Relaxed structures from a DFT study of the aqueous cleavage of the Si-N bond of Si(NH2)2(OH)-NHSiH3 (a cluster model of silicon nitride) by water (helped by H3PO4); 3 further explicit waters

They can include metastable forms and fragments. Learned potentials proposed many of the starting structures.

An intermediate (20 H, 3 N, 9 O, 1 P and 2 Si atoms, singlet), relaxed in B3LYP-D4 in a continuum of water:
35
pbc="F F F"
N -1.145 0.498 1.786
Si -0.212 0.952 0.143
N 1.473 0.808 1.113
O -0.201 2.626 0.575
N 0.844 1.309 -1.483
Si -0.052 1.206 -3.043
O -1.703 1.001 -0.761
O -0.399 -2.279 1.669
P -0.005 -2.211 0.206
O -1.12 -2.94 -0.686
O 1.324 -2.829 -0.15
O -0.052 -0.728 -0.287
O 2.901 -0.773 -0.981
O -3.151 -1.25 -0.981
O 1.413 -1.172 3.35
H -2.139 0.726 1.701
H -1.077 -0.514 1.99
H 2.197 0.363 0.53
H 1.426 0.229 1.97
H -0.851 3.189 0.136
H -3.776 -1.263 -0.241
H -0.997 2.334 -3.133
H -0.689 -0.115 -3.166
H 0.975 1.354 -4.105
H 1.826 1.726 1.395
H 2.409 -1.592 -0.709
H 1.273 2.238 -1.397
H 0.936 -0.9 4.148
H 1.636 0.643 -1.512
H -2.226 1.812 -0.705
H -0.801 1.005 2.606
H 0.739 -1.649 2.798
H -1.947 -2.377 -0.781
H -2.653 -0.391 -0.888
H 3.823 -1.038 -1.107
